First-principles data

TiSi2 (Cmcm), randomly placed Si vacancies, 12.1 per 100 lattice sites, or 18% of the Si sites by r2SCAN on PBEsol geometries => electronic density of states at the Fermi energy, N(E_F) 0.51 states/(eV atom)